DFT results

PBE run on PtAl (space group R-3m) finished: electronic density of states near the Fermi level (within about 0.2 eV) = 0.263 states/eV per atom, average Fermi velocity = 9.882 10⁵ m/s
optB88-vdW run on Ni4NbZrSi4 (space group Cmmm) finished: average volume per atom = 14 Å³/atom
PBE+U run on YV2O6 (space group C2) finished: enthalpy of formation = -2.9 eV atom⁻¹
r²SCAN run on MnCo (space group P-6m2), -3% uniaxial strain along [0001] finished: cell parameter a = 2.460 Å, c = 3.797 Å, ρ_calc = 9.502 g cm⁻³, mean nearest-neighbor separation = 2.371 Å, minimum distance from Mn to its nearest neighbors = 2.371 Å, longest Mn bond length in the first coordination shell = 2.460 Å
PET-OMat-S (machine-learned potential) run on Li2Sn2C3 (space group R3m), at 2 GPa finished: average volume per atom = 14 Å³/atom
PBEsol run on Cd3HgTe4 (space group Cm), -1% biaxial strain in the (010) plane finished: average volume per atom = 34 Å³/atom
PBEsol run on CePrH4 (space group R-3m) finished: magnetic moment per atom = 0.5 μ_B/atom
WC run on BiO2 (space group P42/mnm), started as Imma finished: electronic density of states near the Fermi level (within about 0.4 eV) = 0.358 states/eV per atom
PBEsol run on 4H-Au finished: DOS at the Fermi level = 0.298 states/eV per atom
EAM (force field) run on WMoAl10 (space group P312) finished: bulk elastic modulus = 69 GPa
PBE run on wurtzite BAs (space group P63mc), -2% biaxial strain in the (0001) plane finished: strain perpendicular to the (0001) plane = 0.288 %
CHGNet 0.3.0 (machine-learned potential) run on Ag5CuSn6 (space group P-3m1), -0.5% biaxial strain in the (0001) plane finished: strain energy = 0.226 meV per atom, mean in-plane stress σ∥ (positive = tensile) = -0.285 GPa